gallium(III) arsenide (space group F4̄3m, No. 216), ordered alloy with Be substituting for 1 of 8 Ga atoms, neutral Ga7BeAs8 cell of symmetry F-43m, in shear on (111) along [11-2], other stresses relaxed
functional: r2SCAN
volume change (at 1.4% shear strain): 0.0 %
volume change (at 3.5% shear strain): 0.0 %
volume change (at 7% shear strain): -0.1 %
volume change (at 10.5% shear strain): -0.2 %
volume change (at 14% shear strain): -0.3 %
volume change (at 17.5% shear strain): -0.6 %

SiO2 (space group P3121), α-quartz structure, in tension along [10-11], other stresses relaxed
functional: r2SCAN
remark: the indices depend on the axes' setting, which may be turned 180° about c from the usual one
volume change (at 1% tensile strain): 0.7 %
volume change (at 2.5% tensile strain): 1.6 %
volume change (at 5% tensile strain): 3.4 %
volume change (at 7.5% tensile strain): 4.6 %
volume change (at 8.8% tensile strain): 4.8 %
volume change (at 10% tensile strain): 4.9 %

cobalt disilicide (space group Fm3̄m, No. 225), fluorite-type structure, under a constant hydrostatic tension of 2 GPa, in tension along [100], other stresses relaxed, stress and strain counted from the hydrostatic state
functional: r2SCAN
remark: run without spin, though a magnetic state lies lower at the highest stress
volume change (at 1% tensile strain): 0.2 %
volume change (at 2.5% tensile strain): 0.6 %
volume change (at 5% tensile strain): 1.2 %
volume change (at 7.5% tensile strain): 1.9 %
volume change (at 10% tensile strain): 2.6 %
volume change (at 12.5% tensile strain): 3.3 %

iridium (space group Fm3̄m, No. 225), in tension along [210], other stresses relaxed
functional: r2SCAN
volume change (at 1% tensile strain): 0.5 %
volume change (at 2.5% tensile strain): 1.3 %
volume change (at 5% tensile strain): 2.5 %
volume change (at 7.5% tensile strain): 3.7 %